Simulation summary

Compound, Symmetry, Case, Method, Remark, E_surf [J/m²]
Ta3IrLa2O12, No. 4, (120) surface plane, r2SCAN, may be polar, 1.27